Computed values

crystal; space group; system; theory; ¹³C Fermi contact term a [MHz]; dipolar part of the ¹³C hyperfine interaction, (A∥ − A_iso)/2 [MHz]; Voronoi atomic spin population ρ [electrons]; integrated s spin density inside the atomic PAW sphere [electrons]; p contribution to the site's PAW-sphere spin magnetisation [electrons]
4H-SiC; P63mc, #186; pair made of a Mg atom occupying a Si lattice site and a P atom occupying a Si lattice site, 4H polytype, charge +1, spin 1, on the quasi-cubic site of Si and the quasi-cubic site of Si, about C1 symmetry, nucleus: C with 4 Si at 1.88 to 1.90 Å, 2.88 Å from the atom with the most spin; HSE06; 6.12; 4.15; 0.073; 0.003; 0.045